DFT results

Ga3PAs2 [No. 44], (010) surface plane, d_slab = 5.9 Å by DFT (r2SCAN) → ionization potential 5.44 eV
wurtzite cadmium(II) telluride, (10-10) surface plane, d_slab = 11.9 Å by DFT (PBE) → ionization potential 5.25 eV [measured: CdTe (phase not stated): ionisation energy 5.78 eV (p-type, quoted as hole affinity)]
Hg2SSe [No. 156], (11-20) surface plane, d_slab = 8.5 Å by DFT (r2SCAN) → ionization potential 5.75 eV
β-trisilicon tetranitride, (0001) surface plane, d_slab = 7.3 Å by revPBE+D3(BJ) → ionization potential 5.67 eV
wurtzite aluminum monophosphide, (10-10) surface plane, d_slab = 10.0 Å by PBEsol+D3 → ionization potential 5.68 eV
SrZn2Sb2 [No. 164], (11-20) surface plane, d_slab = 9.0 Å by DFT (PBEsol) → ionization potential 3.78 eV
MgZnO2 [P3m1], (11-20) surface, 8.2 Å film by DFT (r2SCAN) → ionization potential 5.83 eV
SnSi3 [No. 12], (100) surface plane, 9.9 Å layer with hydrogen surface passivation by rev-vdW-DF2 → ionization potential 4.86 eV
β-Ga2O3 [C2/m], (100) surface, 17.9 Å film by HSE06@PBE → ionization potential 8.39 eV
tetragonal γ-lithium aluminium oxide, (001) surface plane, d_slab = 9.4 Å by DFT (PBEsol) → ionization potential 6.34 eV
MnZnS2 [No. 156], (11-20) surface plane, d_slab = 3.8 Å by hybrid DFT (HSE06) (remark: not the ground state) → ionization potential 6.32 eV
quartz (silicon(IV) oxide) [No. 154], (0001) surface plane, d_slab = 12.7 Å by DFT (LDA) → ionization potential 8.64 eV [measured: SiO2 (amorphous): ionisation energy 9.4 eV]
LiCuO2 [No. 12], (100) surface plane, d_slab = 10.0 Å by WC → ionization potential 5.95 eV
CaCdGeP2 [P63mc], (11-20) surface, 5.9 Å film by DFT (PBEsol) → ionization potential 4.68 eV
MgSn2GeO4, sheet by DFT (PBEsol) (remark: doubtful) → ionization potential 5.34 eV
Na6SbBi [No. 187], (11-20) surface plane, d_slab = 5.4 Å by PBE+D3 → ionization potential 2.53 eV